Calculated properties

With r²SCAN+rVV10, we obtain for Ba₂CuGeSi₂ (Imm2) a mean atomic volume of 25.3 Å^3/atom.